DFT results

Task: estimate the B2GP-PLYP-D3(BJ)//ωB97X-D3(BJ) result for gaseous Ti(NH2) (name: amidotitanium) (remark: not checked against measurements).
Answer: vertical ionization potential 6.23 eV, first adiabatic ionization energy 6.22 eV, EA_v 0.63 eV, electron affinity (adiabatic) 0.68 eV and anion vertical electron detachment energy (VEDE) 0.68 eV

Task: estimate the r2SCAN-D4//ωB97X-D3(BJ) result for gaseous Au(PF3) (name: (trifluorophosphine)gold) (remark: not checked against measurements).
Answer: vertical ionization potential 7.67 eV, first adiabatic ionization energy 7.39 eV, EA_v 1.02 eV, electron affinity (adiabatic) 2.10 eV and anion vertical electron detachment energy (VEDE) 2.81 eV